Compound & Symmetry & System & Method & Remark & Principal ¹³⁹La hyperfine coupling of smallest magnitude [MHz] & Intermediate-magnitude principal value of the ¹³⁹La hyperfine tensor [MHz] & Lanthanum-139 principal hyperfine constant A$_{zz}$ (largest in magnitude) [MHz] \\
\hline
hexagonal La2O3 & P-3m1 & Ge on La's site next to a vacancy of O, charge 0, spin 1/2, on the O site with 4 La at a mean 2.39 Å, about Cs symmetry, nucleus: La with 6 O at 2.36 to 2.56 Å, 3.97 Å from the atom with the most spin, mean of 2 alike & HSE06 & this charge is never the stable one; the isotropic part lacks core polarization & 23.6 & 24.6 & 39.2 \\